Simulation summary

aq. HO2⁻ oxidation of Si(OH)3-SnH3 (Si-Sn bond, cluster model for SiGeSn), 3 more waters included explicitly, 1 mol dm⁻³ etchant, oxidation proceeds stepwise
functional: ωB97M-V/SMD//B3LYP-D4
remark: this method missed its lab check
electronic energy of the reactant complex relative to the separated reactants: -84.8 kJ/mol
electronic energy of the first transition state relative to the separated reactants (Si-O forms): -56.1 kJ/mol
electronic energy of the intermediate relative to the separated reactants (adduct): -68.7 kJ/mol
electronic energy of the second transition state relative to the separated reactants (Sn-O forms, Si-Sn breaks, O-O breaks and H transfer): -64.8 kJ/mol
electronic energy of the product complex relative to the separated reactants: -540.9 kJ/mol

the aqueous cleavage of the Ga-P bond of Ga(OH)2(H2O)-PH2 (a cluster model of GaP) by HBr, 3 further explicit waters, etchant at 1 mol/L, its parts already together, a path on which the metal first binds the new group
functional: ωB97M-V/SMD//B3LYP-D4
remark: this method missed its lab check; includes the metal's uptake of water; the metal may hold too few waters
electronic energy of the reactant complex relative to the separated reactants: -95.3 kJ/mol
electronic energy of the first transition state relative to the separated reactants (Ga-Br forms): -81.9 kJ/mol
electronic energy of the first intermediate relative to the separated reactants (with the bond whole and a new group other than water on the metal): -107.9 kJ/mol
electronic energy of the second transition state relative to the separated reactants (3 H transfers): -29.7 kJ/mol
electronic energy of the second intermediate relative to the separated reactants (with the bond whole and a new group other than water on the metal): -83.7 kJ/mol
electronic energy of the third transition state relative to the separated reactants (Ga-P breaks): -85.0 kJ/mol

aqueous oxidation of the Si-Si bond of SiF-Si at a corner of a ten-atom cage cut from silicon and capped with H, as on a (111) face (a cluster model of silicon) by peracetic acid, 3 more waters included explicitly, 1 mol dm⁻³ etchant, oxidation proceeds stepwise
functional: ωB97M-V/SMD//B3LYP-D4
remark: this method missed its lab check
electronic energy of the reactant complex relative to the separated reactants: -34.4 kJ/mol
electronic energy of the first transition state relative to the separated reactants (Si-O forms and H transfer): 9.8 kJ/mol
electronic energy of the intermediate relative to the separated reactants (adduct): 6.7 kJ/mol
electronic energy of the second transition state relative to the separated reactants (Si-O forms, Si-Si breaks, O-O breaks and H transfer): 29.7 kJ/mol
electronic energy of the product complex relative to the separated reactants: -539.5 kJ/mol

reaction of HCl with GeH2(SiH3)–SiH3 (model compound for SiGe) that cleaves the Ge–Si linkage in aqueous solution, 3 extra explicit H2O, [preassociated etchant] = 1 M, direct route, no adduct
functional: ωB97M-V/SMD//B3LYP-D4
remark: this method missed its lab check
electronic energy of the reactant complex relative to the separated reactants: -20.1 kJ/mol
electronic energy of the transition state relative to the separated reactants (Ge-Cl forms, Ge-Si breaks and H transfer): 124.2 kJ/mol
electronic energy of the product complex relative to the separated reactants: -37.0 kJ/mol

Si–O bond cleavage in Si(OSiH3)3-OSiH3 (a cluster model of SiO2) by HF2⁻ in aqueous solution, with 3 extra explicit water molecules and 1 M etchant, via an associative route
functional: ωB97M-V/SMD//B3LYP-D4
remark: this method missed its lab check
electronic energy of the reactant complex relative to the separated reactants: -32.6 kJ/mol
electronic energy of the first transition state relative to the separated reactants (Si-F forms): -27.6 kJ/mol
electronic energy of the first intermediate relative to the separated reactants (adduct): -47.8 kJ/mol
electronic energy of the second intermediate relative to the separated reactants (adduct): -33.1 kJ/mol
electronic energy of the third transition state relative to the separated reactants (Si-O breaks): -25.7 kJ/mol
electronic energy of the product complex relative to the separated reactants: -76.2 kJ/mol

neutral hydrolysis of the Si–H bond of SiGe in aqueous media (cluster model: Si(GeH3)2(SiH3)–H), associative reaction in pure water with 3 more waters included explicitly
functional: ωB97M-V/SMD//B3LYP-D4
remark: this method missed its lab check
electronic energy of the reactant complex relative to the separated reactants: -24.9 kJ/mol
electronic energy of the first transition state relative to the separated reactants (Si-O forms and 2 H transfers): 71.9 kJ/mol
electronic energy of the intermediate relative to the separated reactants (adduct): 70.7 kJ/mol
electronic energy of the second transition state relative to the separated reactants (Si-H breaks and 2 H transfers): 104.8 kJ/mol
electronic energy of the product complex relative to the separated reactants: -43.9 kJ/mol

Si-Si bond cleavage in SiHF2-SiH3 (a cluster model of silicon) by F⁻ in aqueous solution, with 3 extra explicit water molecules and 1 M etchant, via an associative route
functional: ωB97M-V/SMD//B3LYP-D4
remark: this method missed its lab check
electronic energy of the reactant complex relative to the separated reactants: -36.1 kJ/mol
electronic energy of the first transition state relative to the separated reactants (Si-F forms): -28.4 kJ/mol
electronic energy of the first intermediate relative to the separated reactants (adduct): -82.8 kJ/mol
electronic energy of the second transition state relative to the separated reactants (Si-O forms): -57.0 kJ/mol
electronic energy of the second intermediate relative to the separated reactants (adduct): -59.9 kJ/mol
electronic energy of the third transition state relative to the separated reactants (Si-Si breaks): -17.7 kJ/mol

H3O⁺-mediated Si–N hydrolysis in the SiN_x cluster model Si(NH2)2F-NHSiH3 in aqueous acid, no further explicit waters, etchant at 1 mol/L, associative path
functional: ωB97M-V/SMD//B3LYP-D4
remark: this method missed its lab check; with so few waters the separated reactants lie too high, so the etchant seems too reactive
electronic energy of the reactant complex relative to the separated reactants: -108.0 kJ/mol
electronic energy of the first transition state relative to the separated reactants (Si-O forms and H transfer): -52.3 kJ/mol
electronic energy of the first intermediate relative to the separated reactants (adduct): -196.9 kJ/mol
electronic energy of the second transition state relative to the separated reactants (H transfer): -50.1 kJ/mol
electronic energy of the second intermediate relative to the separated reactants (adduct): -174.8 kJ/mol
electronic energy of the third transition state relative to the separated reactants (Si-N breaks): -121.5 kJ/mol